First-principles data

At the r2SCAN+rVV10 level, Ga3Al2N5 in Cm shows a mean electron mass of 0.23 electron masses. At the PBEsol level, Sc3Al2N5 in Immm shows a mean electron mass of 0.30 electron masses. At the WC level, BaSe2 in C2/c shows a mean electron mass of 0.15 electron masses. According to rev-vdW-DF2, a sheet of BN in P-6m2 (4 layers) has a mean electron mass of 0.53 electron masses. According to PBE+D3(BJ), a sheet of GaTeCl in Pnnm (2 layers) has a mean electron mass of 0.33 electron masses. According to PBE, ordered Sc0.25In0.25Al0.5N in Pm has a mean electron mass of 0.25 electron masses. At the PBE+D3(BJ) level, a two-dimensional (2D) nanosheet of MoTe4Br in P-1 (N = 2 layers) shows a mean electron mass of 0.39 electron masses. According to r2SCAN+D3(BJ), a two-dimensional (2D) nanosheet of ordered W0.5Mo0.5S0.5Se1.5 in Cm (N = 2 layers) (remark: doubtful) has a mean electron mass of 0.51 electron masses.